[rev-vdW-DF2] ordered W₀.₅Mo₀.₅Se₂ (space group P-3m1, no. 164), external pressure of 1.5 GPa: lattice constant a = 3.286 Å, cell length c = 25.56 Å, density = 8.278 g/cm³, mean nearest-neighbor separation = 2.537 Å, d_min(Mo–first shell) = 2.533 Å, longest Mo–neighbour distance in the first coordination sphere = 2.533 Å
[PET-OMat-S (machine-learned potential)] HfNbTi₂Si₄ (space group Pmmm, no. 47), +1.6% equibiaxial strain in (100): strain energy = 4.866 meV per atom, average of the two in-plane principal stresses (tension taken as positive) = 3.145 GPa
[PET-OMat-S (machine-learned potential)] LiLaBi₂ (space group P4/nmm, no. 129), -1.5% strain applied along the [110] axis: atomic volume = 28.6 Å³/atom
[DFT-LDA] VSnSe₄ (space group P-3m1, no. 164), -1.2% equibiaxial strain in (0001) (remark: doubtful: the average over energy may be far from the value at the Fermi level itself, and can even change the other way): density of electronic states g(E) within roughly 0.2 eV on either side of the Fermi level = 0.451 states/eV per atom
[SevenNet-0+D3(BJ) (machine-learned potential)] HfSn3S7Se (space group P3m1), at 1.5 GPa: atomic volume = 21.4 Å³/atom
[DFT-LDA] Co₃Pd (space group Imm2, no. 44), -3% strain applied along the [100] axis: magnetic moment = 1.35 μB/atom
[GGA-PBE] Cu₂TaNbO₆ (space group R3, no. 146) (remark: doubtful): orientationally averaged effective hole mass (harmonic average) = 2.165 m0
[PET-OMat-S (machine-learned potential)] ordered Ga₀.₇₅Al₀.₂₅Sb (space group R3m, no. 160), -2% strain applied along the [0001] axis: strain energy = 3.367 meV per atom, σ (uniaxial, tension positive) = -1.783 GPa
[r²SCAN] GaAlPSb (space group Pmm2, no. 25), +2% equibiaxial strain in (010): strain energy = 8.732 meV per atom, average of the two in-plane principal stresses (tension taken as positive) = 2.784 GPa
[rVV10] ScGe₂SbS₅ (space group P3m1, no. 156): density = 3.924 g/cm³, mean nearest-neighbor separation = 2.659 Å, lattice constant a = 3.864 Å, cell length c = 15.46 Å, average S-site bond length (first coordination sphere) = 2.710 Å
[optB88-vdW] Ge4STe3 (space group Pm) (remark: doubtful: it includes the strain energy of another functional's geometry): enthalpy of formation = -0.16 eV per atom
[GGA-PBEsol] TaSn₂S₄Se₂ (space group P3m1, no. 156), at the lattice parameters of VSn₂S₄Se₂: density of electronic states g(E) within roughly 0.2 eV on either side of the Fermi level = 0.252 states/eV per atom